First-principles data

| formula | case | functional | remark | result |
|---|---|---|---|---|
| the gas-phase dissociation Rh(OAc)2⁻ → Rh(OAc)⁻ + OAc | - | ωB97M-V//ωB97X-D3(BJ) | not checked against measurements; a ground state's spin is unsure | D(0 K) 4.94 eV |
| free-standing (112) slab of tetragonal (P42/nmc) ZrO$_{2}$ with 8 cation layers | indexed on a 3.6 × 3.6 × 5.2 Å cell, bare | PBEsol on r2SCAN+rVV10 geometries | not checked against measurements | ΔE$_{bulk}$ of the parent phase relative to the m-phase (P21/c) 78.7 meV per cation |
| rutile (TiO$_{2}$) | Fe substitutional on Ti, charge 0, spin 2, about D2h symmetry, nucleus: Fe with 6 O at 1.87 to 2.06 Å, part of the defect and with the most spin | HSE06 | transition-metal guests' couplings missed their lab check; the orbital term is left out, and may be large | principal component of the ⁵⁷Fe hyperfine tensor (smallest in absolute value) -7.92 MHz; intermediate-magnitude eigenvalue of the iron-57 hyperfine A-tensor -17.9 MHz; largest-magnitude principal value of the ⁵⁷Fe hyperfine tensor -18.3 MHz; core-polarization contribution to the ⁵⁷Fe isotropic hyperfine coupling constant -31.1 MHz |
| α-Al$_{2}$O$_{3}$ | Pd substitutional on Al, net spin 1 μB at charge 0 and 2 μB at charge -1 | HSE06 | such values missed their lab check | emission FWHM at 0 K for electron capture in charge state 0 0.79 eV |
| *CHNH → *CNH + *H over Ir(111) | - | r2SCAN+rVV10//rev-vdW-DF2 | not checked against measurements | ΔE of reaction with adsorbates at infinite separation 0.09 eV |
| bare Ru(0001) | (2,4-dimethylpentadienyl)(ethylcyclopentadienyl)ruthenium adsorbed on a full inhibitor layer of bis(dimethylamino)dimethylsilane (bound by SiMe2(NMe2)2 → SiC6H17N2* + ½ H2; 1.9 per nm²), less one molecule per cell,, 1.57 nm² cell | transition-state theory on rev-vdW-DF2//r2SCAN+rVV10 | not checked against measurements; with estimated vibrations | E$_{a}$(molecular desorption, 250 °C) in the Arrhenius rate law 0.97 eV; common logarithm of k$_{des}$ in s⁻¹ for the molecularly adsorbed species leaving intact at 150 °C 7.3; common logarithm of k$_{des}$ in s⁻¹ for the molecularly adsorbed species leaving intact at 250 °C 9.6; common logarithm of k$_{des}$ in s⁻¹ for the molecularly adsorbed species leaving intact at 350 °C 11.0 |
| glassy Na$_{2}$Si$_{2}$O$_{5}$ | reaction Si-O + H2O → Si-OH + H-O of one molecule with one Si-O bond, at one 1.57 Å bond picked for a low transition state, with the attacked Si bonded to 4 O, and the leaving O to 1 Si and 3 Na at angles of 119°, 119° and 120° to the bond | rev-vdW-DF2 on r2SCAN+rVV10 geometries | not checked against measurements; a learned potential made the glass; other bonds change too; the search is unsure in glasses with a metal | ΔE(free molecule + empty glass → pre-reaction complex) -1.03 eV |
| 2×1-reconstructed Si(001) with unrebonded SB steps, otherwise H-terminated | reaction SiH3CH3(g) → SiH3* + CH3* (dissociative adsorption) at two neighbouring atoms of a step's edge (bare Si and bare Si), 4.73 nm² cell | transition-state theory on HSE06-D3(BJ)//r2SCAN+rVV10 | r2SCAN+rVV10 missed its lab check on barriers; a spin crossing wasn't calculated | log10 k$_{ads}$→TS (k in s⁻¹) at 800 °C 6.3; log10 k$_{ads}$→TS (k in s⁻¹) at 1000 °C 7.1 |